First-principles data

ZnInGaO4 (space group R3m), Be on In's site, ordered model, charge -1, Be relaxed off the site; DFT-HSE06 (remark: its small supercell probably lowers the symmetry); d(Be–O) for the 3 closest O neighboring Be or its starting site 1.64 Å; longitudinal force constant between Be and each of the 3 nearest O atoms neighboring it or its starting site 5.0 eV/Å²; beryllium–oxygen separation for the 4th to 6th nearest O atoms in the combined coordination environment of Be and its original site 2.88 Å; longitudinal spring constant between beryllium and its 4th through 6th nearest oxygen atoms among the neighbors of its relaxed and initial positions -1.2 eV/Å²
corundum (Al2O3), substitutional beryllium impurity at the aluminum site (Be_Al), defect charge +3, Be relaxes away from the ideal site; DFT-r2SCAN; distance r(Be–O) to the nearest O (counting atoms neighbouring Be or its initial position) 1.56 Å; longitudinal spring constant between beryllium and its nearest oxygen atom among the neighbors of its relaxed and initial positions 10.7 eV/Å²; Be–O distance for the 2nd nearest O atom among the neighbors of Be and of its initial site 1.58 Å; Be–O bond-stretching force constant k (2nd closest O among the neighbours of Be and of its original site) 8.7 eV/Å²; distance r(Be–O) to the 3rd nearest of the O atoms adjacent to Be or to its site before relaxation 1.65 Å; longitudinal spring constant between beryllium and its 3rd nearest oxygen atom among the neighbors of its relaxed and initial positions 4.5 eV/Å²